Calculated properties

Task: estimate the r2SCAN result for trigonal SrSiTeO₆ (space group P312).
Answer: κ_L along the highest-κ direction at 300 K (r2SCAN, BTE) 12.96 W/mK

Q: What does r2SCAN+rVV10 give for BeSeO4 (space group P3121)?
A: The κ_L along the highest-κ direction at 300 K (r2SCAN, BTE) is 9.91 W/mK.

Task: estimate the r2SCAN result for triclinic barium metasilicate (space group P-1) (temperature: 300).
Answer: κ_L along the highest-κ direction at 300 K (r2SCAN, BTE) 1.49 W/mK, isotope-pure κ_ph at T = 300 K, averaged over directions (BTE, r2SCAN) 1.15 W/mK, 4-phonon to total scattering rate ratio for heat-carrying modes (phonon BTE, r2SCAN, 300 K) 10.3 %, phonon mean free path at 50% cumulative lattice thermal conductivity at 300 K (BTE, r2SCAN) 11.4 nm, r2SCAN phonon thermal conductivity in the a direction at 300 K from Boltzmann transport theory 1.09 W/mK and κ_L along b at 300 K (r2SCAN, phonon BTE) 1.05 W/mK

Task: estimate the r2SCAN result for cubic lutetium stannate (space group Fd-3m) (temperature: 300, grain: 20).
Answer: κ_L along the highest-κ direction at 300 K (r2SCAN, BTE) 2.30 W/mK, isotope-pure κ_ph at T = 300 K, averaged over directions (BTE, r2SCAN) 2.32 W/mK, 4-phonon to total scattering rate ratio for heat-carrying modes (phonon BTE, r2SCAN, 300 K) 18.0 %, phonon mean free path at 50% cumulative lattice thermal conductivity at 300 K (BTE, r2SCAN) 19.6 nm, r2SCAN phonon thermal conductivity in the a direction at 300 K from Boltzmann transport theory 2.30 W/mK and κ_L along b at 300 K (r2SCAN, phonon BTE) 2.30 W/mK

Task: estimate the r2SCAN result for orthorhombic ordered Cs₂SnBr₁.₅Cl₄.₅ (space group Cmm2) (temperature: 300).
Answer: κ_L along the highest-κ direction at 300 K (r2SCAN, BTE) 0.37 W/mK, isotope-pure κ_ph at T = 300 K, averaged over directions (BTE, r2SCAN) 0.36 W/mK, 4-phonon to total scattering rate ratio for heat-carrying modes (phonon BTE, r2SCAN, 300 K) 20.9 %, phonon mean free path at 50% cumulative lattice thermal conductivity at 300 K (BTE, r2SCAN) 7.4 nm and κ_L along b at 300 K (r2SCAN, phonon BTE) 0.37 W/mK

Q: What does r2SCAN give for MgCdS2 (space group P-4m2)?
A: The κ_L along the highest-κ direction at 300 K (r2SCAN, BTE) is 13.08 W/mK.

Q: What does r2SCAN give for orthorhombic ZrSnO₄ (space group Cmmm) (temperature: 300, grain: 20)?
A: The κ_L along the highest-κ direction at 300 K (r2SCAN, BTE) is 30.27 W/mK, the isotope-pure κ_ph at T = 300 K, averaged over directions (BTE, r2SCAN) is 22.93 W/mK, the 4-phonon to total scattering rate ratio for heat-carrying modes (phonon BTE, r2SCAN, 300 K) is 4.4 %, the phonon mean free path at 50% cumulative lattice thermal conductivity at 300 K (BTE, r2SCAN) is 52.6 nm, the r2SCAN phonon thermal conductivity in the a direction at 300 K from Boltzmann transport theory is 18.57 W/mK and the κ_L along b at 300 K (r2SCAN, phonon BTE) is 18.20 W/mK.

Task: estimate the r2SCAN result for trigonal CaSiTeO₆ (space group P312) (temperature: 300).
Answer: κ_L along the highest-κ direction at 300 K (r2SCAN, BTE) 17.13 W/mK, isotope-pure κ_ph at T = 300 K, averaged over directions (BTE, r2SCAN) 13.74 W/mK, 4-phonon to total scattering rate ratio for heat-carrying modes (phonon BTE, r2SCAN, 300 K) 3.1 %, phonon mean free path at 50% cumulative lattice thermal conductivity at 300 K (BTE, r2SCAN) 46.1 nm, r2SCAN phonon thermal conductivity in the a direction at 300 K from Boltzmann transport theory 17.13 W/mK and κ_L along b at 300 K (r2SCAN, phonon BTE) 17.13 W/mK